At the DFT-PBEsol level, ordered HfVGe0.5Si0.5 (P4mm, #99) shows a formation energy of -0.73 eV per atom.

According to PBE+D3(BJ), ordered SnS1.25Se0.75 (Pm, #6) (Pm ordering, 46% unlike pairs) has a formation energy of -0.46 eV per atom.

According to SevenNet-0 (machine-learned potential), ordered MgZr0.5Ti0.5O3 (P4/mmm, #123) has a formation energy of -2.47 eV per atom.

At the DFT-PBE level, PbSi3Ge4 (Pmm2, #25) (remark: doubtful: it includes the strain energy of another functional's geometry) shows a formation energy of 0.14 eV per atom.

At the DFT-PBEsol level, InAl4GaN6 (P3m1, #156) (remark: doubtful: it includes the strain energy of another functional's geometry) shows a formation energy of -1.05 eV per atom.

According to DFT-PBEsol, ordered TiSi0.5Ge0.5 (C2/m, #12) has a formation energy of -0.57 eV per atom.

According to PBE+rVV10L, PbSrNb2O6 (P4/mmm) (remark: doubtful: it includes the strain energy of another functional's geometry) has a formation energy of -2.51 eV per atom.

At the DFT (r2SCAN) level, Pd4Au3Ag2Sn3 (P-3m1, #164) shows a formation energy of -0.23 eV per atom.

At the DFT-PBE level, ordered Mg0.5Zn0.5F2 (Cmmm, #65) shows a formation energy of -2.92 eV per atom.

At the PET-OMat-S (machine-learned potential) level, PbSnSSe (R3m) shows a formation energy of -0.49 eV per atom.

At the MACE-MPA-0 (machine-learned potential) level, Ge2N2O (Cmc21) shows a formation energy of -0.64 eV per atom.

At the DFT (LDA) level, InCrO3 (Pna2_1, #33) (remark: doubtful: it includes the strain energy of another functional's geometry) shows a formation energy of -1.96 eV per atom.